First-principles data

CdMg3S2Te2 in Cmm2 was studied in DFT-PBEsol, where its ΔE_f equals -0.92 eV per atom. Sn4Ag3Au in P2/m was studied in RPBE, where its ΔE_f equals -0.02 eV per atom. Within DFT (LDA), W2MoN3 in Imm2 (Imm2 order with 50% unlike pairs) (remark: doubtful: it includes the strain energy of another functional's geometry) is found to have a ΔE_f of -0.83 eV per atom. Within SevenNet-l3i5 (machine-learned potential), alpha-Si3N4 is found to have a ΔE_f of -1.14 eV per atom. In experiments on it, the formation enthalpy is -828.9 kJ/mol, or -1.227 eV/atom (α). Zn4Mg3O7 in Imm2 was studied in MACE-MPA-0+D3(BJ) (machine-learned potential), where its ΔE_f equals -2.11 eV per atom. Within DFT-PBEsol, PbCdS2 in Pmmn is found to have a ΔE_f of -0.52 eV per atom. NbZr2HfO8 in C222 was studied in DFT-PBEsol, where its ΔE_f equals -3.27 eV per atom. ZnFe2La7 in P4/mbm was studied in DFT-PBE, where its ΔE_f equals 0.00 eV per atom. Within DFT-PBEsol, SnMgO3 in P4mm (remark: doubtful: it includes the strain energy of another functional's geometry) is found to have a ΔE_f of -1.69 eV per atom. orthorhombic ZnSnN2 in Pna21 was studied in rev-vdW-DF2 (remark: doubtful: it includes the strain energy of another functional's geometry), where its ΔE_f equals 0.00 eV per atom. ordered Sn0.25Si1.25Ge0.5C in R3 was studied in DFT (LDA), where its ΔE_f equals 0.28 eV per atom. BiFe2LiO4 in P4/nmm was studied in PBE+U, where its ΔE_f equals -1.65 eV per atom. Within AM05, Pt2HfTaTe8 in P2/m (remark: doubtful: it relaxed to a cell whose proportions differ from the given one's by over 8%) is found to have a ΔE_f of -0.29 eV per atom. Within DFT (LDA), NbSb2O6 in Pbca (remark: doubtful: it includes the strain energy of another functional's geometry) is found to have a ΔE_f of -2.07 eV per atom. Within DFT-PBE, ZrLu4O4Se4 in C2/m is found to have a ΔE_f of -2.71 eV per atom. Within DFT-PBE, Ta2Si in I4/mcm (remark: doubtful: it includes the strain energy of another functional's geometry) is found to have a ΔE_f of -0.55 eV per atom. Measurements on it find a formation enthalpy of -126.4 kJ/mol, or -0.4367 eV/atom (tetragonal).